Within r2SCAN+U, CrMgSiO5 (C2/c, #15) is found to have a Cr quadrupolar coupling constant CQ (absolute value) of 19.7 MHz, a frequency of the uppermost Cr NQR line of 10.9 MHz, an electric field gradient Vzz at Si of 1.45 ×10²¹ V/m² and an electric field gradient asymmetry η at the silicon nucleus of 0.34.
BaAu2Zn (R-3m) was studied in r2SCAN, where its Zn quadrupolar coupling constant CQ (absolute value) equals 20.8 MHz and its frequency of the uppermost Zn NQR line equals 6.23 MHz.
Within r2SCAN, Rh6MnCr2 (C2/m, #12) is found to have a Mn quadrupolar coupling constant CQ (absolute value) of 12.5 MHz and a frequency of the uppermost Mn NQR line of 3.74 MHz.
Within r2SCAN+U, ThCr2NaO8 (I-4m2, #119) is found to have a Th quadrupolar coupling constant CQ (absolute value) of 2215 MHz and a frequency of the uppermost Th NQR line of 665 MHz.
Within r2SCAN, Pd3SrSi2 (P6/mmm, #191) is found to have a Pd quadrupolar coupling constant CQ (absolute value) of 22.5 MHz, a frequency of the uppermost Pd NQR line of 6.23 MHz, an electric field gradient Vzz at Si of -3.47 ×10²¹ V/m² and an electric field gradient asymmetry η at the silicon nucleus of 0.00.
Within r2SCAN, Zn2AuTi2 (P4/mbm, #127) is found to have a Zn quadrupolar coupling constant CQ (absolute value) of 1.94 MHz and a frequency of the uppermost Zn NQR line of 0.538 MHz.
C20H20Cl2MnN4O2 (P-1) was studied in r2SCAN+rVV10, where its O quadrupolar coupling constant CQ (absolute value) equals 8.74 MHz, its frequency of the uppermost O NQR line equals 2.44 MHz, its electric field gradient Vzz at Cl equals 5.20 ×10²¹ V/m², its electric field gradient asymmetry η at the chlorine nucleus equals 0.41, its Cl quadrupolar coupling constant CQ (absolute value) equals 10.3 MHz and its frequency of the uppermost Cl NQR line equals 5.28 MHz.
Zn2CuRuBa4 (P-6m2, #187) was studied in r2SCAN+rVV10, where its Cu quadrupolar coupling constant CQ (absolute value) equals 24.6 MHz and its frequency of the uppermost Cu NQR line equals 12.3 MHz.
Zr2Mg2Y3 (Cmmm, #65) was studied in r2SCAN, where its Zr quadrupolar coupling constant CQ (absolute value) equals 26.2 MHz and its frequency of the uppermost Zr NQR line equals 7.48 MHz.
Within r2SCAN, Hf4CuGe (I422) is found to have a Cu quadrupolar coupling constant CQ (absolute value) of 1.63 MHz, a frequency of the uppermost Cu NQR line of 0.817 MHz, an electric field gradient Vzz at Ge of 8.59 ×10²¹ V/m², an electric field gradient asymmetry η at the germanium nucleus of 0.00, a Ge quadrupolar coupling constant CQ (absolute value) of 40.7 MHz and a frequency of the uppermost Ge NQR line of 6.78 MHz.
InIBr2 (P-1) was studied in r2SCAN+rVV10, where its I quadrupolar coupling constant CQ (absolute value) equals 765 MHz and its frequency of the uppermost I NQR line equals 224 MHz.
LaAg6Zn2 (P4/mmm) was studied in r2SCAN, where its Zn quadrupolar coupling constant CQ (absolute value) equals 5.70 MHz and its frequency of the uppermost Zn NQR line equals 1.71 MHz.